{"compound": "CsCl-type LuZn", "method": "PBEsol", "bulk elastic modulus [GPa]": 75}
{"compound": "LaSc3", "space_group": "P-6m2", "method": "HSE06", "bulk elastic modulus [GPa]": 45}
{"compound": "AcLaTl2Se2S2", "space_group": "P2/m", "method": "PBEsol", "bulk elastic modulus [GPa]": 41}
{"compound": "Ag2HgBr2I2", "space_group": "P1", "method": "AM05", "bulk elastic modulus [GPa]": 12}
{"compound": "ZrVW2", "space_group": "P4/mmm", "method": "SevenNet-l3i5 (machine-learned potential)", "remark": "doubtful: it relaxed to a cell whose proportions differ from the given one's by over 8%", "bulk elastic modulus [GPa]": 188}
{"compound": "Cd3ZnS3Se", "space_group": "R3m", "method": "LDA", "bulk elastic modulus [GPa]": 67}
{"compound": "Lu3Zr2N4", "space_group": "P-3m1", "method": "PBEsol", "bulk elastic modulus [GPa]": 165}
{"compound": "V10CuAg", "space_group": "C2/m", "method": "HSE06", "bulk elastic modulus [GPa]": 185}
{"compound": "Ti4Pd3PtGe4", "space_group": "P-43m", "method": "PBEsol", "bulk elastic modulus [GPa]": 153}
{"compound": "ordered VI0.75Br1.25", "space_group": "Cm", "method": "rVV10", "remark": "not the ground state", "bulk elastic modulus [GPa]": 25}
{"compound": "MgPt6Cu", "space_group": "Fm-3m", "method": "PBEsol", "bulk elastic modulus [GPa]": 234}
{"compound": "Sr2AuCu", "space_group": "Fm-3m", "method": "HSE06", "bulk elastic modulus [GPa]": 31}
{"compound": "Al3P2As", "space_group": "P-4m2", "method": "PBEsol", "bulk elastic modulus [GPa]": 82}
{"compound": "ScTiW", "space_group": "Imma", "method": "PET-OMat-S (machine-learned potential)", "bulk elastic modulus [GPa]": 105}
{"compound": "Na2SnZrSe4", "space_group": "P2/m", "method": "PET-OMAD-S (machine-learned potential)", "bulk elastic modulus [GPa]": 38}
{"compound": "HfScInAl", "space_group": "I4/mmm", "method": "PBEsol", "bulk elastic modulus [GPa]": 94}
{"compound": "NbVMn2", "space_group": "Fm-3m", "method": "PBEsol", "bulk elastic modulus [GPa]": 249}
{"compound": "TiTaNb2", "space_group": "F-43m", "method": "PBEsol", "bulk elastic modulus [GPa]": 170}
{"compound": "Sr2BiSbO6", "space_group": "C2/m", "method": "MACE-MPA-0 (machine-learned potential)", "bulk elastic modulus [GPa]": 119}
{"compound": "ordered Ge0.5Si0.5O2", "space_group": "P2/c", "method": "r2SCAN", "bulk elastic modulus [GPa]": 294}
{"compound": "Cd8S6SeTe", "space_group": "R3m", "method": "PET-OMAD-S (machine-learned potential)", "bulk elastic modulus [GPa]": 56}
{"compound": "Zr5Pt3", "space_group": "P-4m2", "method": "HSE06", "bulk elastic modulus [GPa]": 159}
{"compound": "InGaAl2B2Sb6", "space_group": "Cm", "method": "PET-OMat-S (machine-learned potential)", "bulk elastic modulus [GPa]": 52}
{"compound": "Ru2PtPd", "space_group": "P4/mmm", "method": "PBEsol", "bulk elastic modulus [GPa]": 294}
{"compound": "NbIr4", "space_group": "I4/m", "method": "HISS", "bulk elastic modulus [GPa]": 366}
{"compound": "Ba3SiS4O", "space_group": "R3m", "method": "MACE-MPA-0 (machine-learned potential)", "bulk elastic modulus [GPa]": 43}
{"compound": "WTiC2", "space_group": "P-6", "method": "PBEsol", "bulk elastic modulus [GPa]": 276}
{"compound": "Hg7Sn", "space_group": "Fm-3m", "method": "GAM", "bulk elastic modulus [GPa]": 9}
{"compound": "Mg3GaN", "space_group": "Pm-3m", "method": "HSE06", "bulk elastic modulus [GPa]": 79}
{"compound": "LiRhS2", "space_group": "P-3m1", "method": "PET-MAD-S 1.6+D3(BJ) (machine-learned potential)", "bulk elastic modulus [GPa]": 81}
{"compound": "Ca2Sn2GeP", "space_group": "P4mm", "method": "PET-MAD-S 1.6 (machine-learned potential)", "bulk elastic modulus [GPa]": 42}
{"compound": "WPtNi", "space_group": "I4mm", "method": "PBEsol", "bulk elastic modulus [GPa]": 281}